Simulation summary

Formula  Case  Functional  Remark  Static sublimation energy (no vibrations) [kJ/mol]  Sublimation enthalpy at 298 K (estimated as the static energy minus 2RT) [kJ/mol]  D4 dispersion part of the static sublimation energy [kJ/mol]
solid C12H36ClN2SbSi4 (SMILES C[Si](C)(C)[N]([Sb]([Cl])[N]([Si](C)(C)C)[Si](C)(C)C)[Si](C)(C)C)  crystalline molecular solid, P21/c symmetry, primitive-cell Z = 4  r²SCAN-D4//rev-vdW-DF2  the same calculation in rev-vdW-DF2 missed its lab check on differences between like compounds  107.7  102.8  82.2